When CoNi (P-6m2) is calculated with DFT (PBEsol) (remark: doubtful), the MAE per atom (> 0 for easy axis) is 0.077 meV/atom and the uniaxial magnetocrystalline anisotropy constant Ku (positive for easy axis) is 1.194 MJ/m³. Experiment gives Co0.5Ni0.5 (alloy, Fm-3m) a magnetic anisotropy constant of -0.0108 MJ/m³ (293 K, K1; composition in %).
We ran DFT (PBEsol) on a (001)-oriented surface of Pt2Ni (I4/mmm) (5.5 Å slab) (remark: doubtful) and found that its MAE per atom (> 0 for easy axis) is -0.888 meV/atom and its MCA energy per film area (positive: easy axis, negative: easy plane) is -5.775 mJ/m².
When Mn4FeRu3Ni4Ga4 (P-43m) is calculated with DFT-LDA, the MAE per atom (> 0 for easy axis) is 0.000 meV/atom, the uniaxial magnetocrystalline anisotropy constant Ku (positive for easy axis) is 0.000 MJ/m³, the element-resolved orbital moment for the most magnetic element is 0.033 Bohr magnetons, the energy of mixing ΔE_mix (reference states: MnRuNiGa and MnFeNiGa, both in space group F-43m) is -1.137 meV/atom, the Poisson's ratio from the Hill-averaged bulk and shear moduli is 0.340 and the polycrystalline longitudinal sound velocity is 5.918 km/s.
We ran DFT (PBEsol) on NiPt (I4_1/amd) (remark: doubtful) and found that its MAE per atom (> 0 for easy axis) is -0.164 meV/atom and its uniaxial magnetocrystalline anisotropy constant Ku (positive for easy axis) is -2.039 MJ/m³.
We ran DFT-LDA on an atomically thin sheet of MnTe2 (P-3m1) (layer count 1) (remark: doubtful) and found that its MAE per atom (> 0 for easy axis) is -0.229 meV/atom.
We ran DFT (PBEsol) on CoNiPt2 (P4/mmm) (remark: doubtful) and found that its MAE per atom (> 0 for easy axis) is 0.826 meV/atom and its uniaxial magnetocrystalline anisotropy constant Ku (positive for easy axis) is 10.26 MJ/m³.
When FeIrMnGa (F-43m) is calculated with DFT-LDA (remark: doubtful), the MAE per atom (> 0 for easy axis) is 0.000 meV/atom, the uniaxial magnetocrystalline anisotropy constant Ku (positive for easy axis) is 0.000 MJ/m³ and the element-resolved orbital moment for the most magnetic element is -0.031 Bohr magnetons.
When VCrPt6 (P4/mmm) is calculated with DFT (PBEsol) (remark: doubtful), the MAE per atom (> 0 for easy axis) is 0.238 meV/atom and the uniaxial magnetocrystalline anisotropy constant Ku (positive for easy axis) is 2.647 MJ/m³.
When the (0001) surface of Co (P6/mmm) (6.4 Å film) is calculated with DFT (PBEsol) (remark: doubtful), the MAE per atom (> 0 for easy axis) is -0.197 meV/atom and the MCA energy per film area (positive: easy axis, negative: easy plane) is -1.923 mJ/m².
We ran DFT (PBEsol) on Sc2Mn2FeCo3C2 (Fmmm) (remark: doubtful) and found that its MAE per atom (> 0 for easy axis) is -0.121 meV/atom and its uniaxial magnetocrystalline anisotropy constant Ku (positive for easy axis) is -1.762 MJ/m³.